DFT results

## the reaction Si(CH3)2(OC(CH3)(CHC(CH3)(O)))* → acac* + Si(CH3)2* on Ru(0001), acac: acetylacetonate
RPBE//rev-vdW-DF2 results
activation barrier from the adsorbed reactant: 0.43 eV

## C2H6* → 2 CH3* on Si-terminated NbSi2(10-12)
r2SCAN+rVV10//rev-vdW-DF2 results
remark: the same calculation in rev-vdW-DF2 missed its lab check
activation barrier from the adsorbed reactant: 2.20 eV
energy of the transition state relative to the gas-phase reactant: 1.98 eV